{"compound": "a-In–Ga–Zn–O with cation ratio In:Ga:Zn = 1:1:2", "system": "O atom (neighbours Ga at 1.83 Å (which has 4 O), Ga at 1.84 Å (4 O), In at 2.32 Å (5 O); 2.65 Å from the defect) at interstitial H (charge -1; as H on metal; nearest metals Zn at 1.7 Å, In at 1.9 Å, Zn at 3.2 Å, Ga at 3.3 Å and Ga at 3.3 Å)", "method": "HSE06 on r2SCAN geometries", "remark": "such values missed their lab check; a learned potential made the glass; usually not the lowest form at this charge", "C_Q (e²qQ/h) of ¹⁷O [MHz]": 5.01, "quadrupole asymmetry parameter η": 0.56}